DFT results

formula; space group; case; theory; remark; result; experiment
CoAl (cobalt aluminide); P-6m2; -; LDA; -; calculated bandgap 0.00 eV; CoAl (Pm-3m): band gap 0 eV (metallic, no gap)
CoNi3Ge2Si2; Pm; -; PBE; -; DOS near EF (about ±0.2 eV) 0.302 states/eV per atom; -
VNi3GeSi3; Pm; -; PET-OMat-S (machine-learned potential); without LO-TO splitting; highest optical phonon frequency at Γ 424 1/cm; -
B2PN; -; sheet, -1.6% uniaxial strain along a shortest lattice vector; PBE; doubtful: the differences between the cells may be largely numerical noise or rounding; electron band mass 0.56 m₀; -
Ga2InP3; P3m1; -2.25% biaxial strain in the (0001) plane, other dimensions held; GFN1-xTB (tight binding); -; "strain energy per atom 13.13 meV atom⁻¹; average in-plane normal stress (+ tensile, − compressive) -4.223 GPa"; -
Sc3PbC; Pm-3m; -; PBE; -; average volume per atom 19.0 Å³ per atom; -
WReS2Se2; R3m; -; optB88-vdW; -; formation enthalpy -0.53 eV atom⁻¹; -
CaAg2CrF7; Ima2; -; PBE+U; -; formation enthalpy -2.70 eV atom⁻¹; -
Y3CdAlS7; P6_3; +1.5% biaxial strain in the (0001) plane; PBE; -; electron band mass 0.56 m₀; -
NbWO5; Amm2; -; PET-OMAD-S (machine-learned potential); -; average volume per atom 13.5 Å³ per atom; -
Ni3Cu3Sn2; Amm2; -4.5% biaxial strain in the (001) plane, other dimensions held; PBE; -; "DOS near EF (about ±0.2 eV) 0.499 states/eV per atom; strain energy per atom 63.20 meV atom⁻¹; average in-plane normal stress (+ tensile, − compressive) -18.25 GPa"; -
As (arsenic); -; two-dimensional structure; PBE+D4; -; mean 2D Young's modulus 37.46 N/m; -
Li5GaN2Te; P4/mmm; -; LDA; -; calculated min. direct gap 0.494 eV; -
Zn2Cr2Ti2O9; P-3c1; -; r²SCAN; -; largest single-site spin moment (m_max) 2.830 μ_B; -
HfPtSe4; P2/m; -; LDA; doubtful: it includes the strain energy of another functional's geometry; formation enthalpy -0.76 eV atom⁻¹; -
PbGeO4; Cmmm; -; PBE; -; formation enthalpy -1.13 eV atom⁻¹; -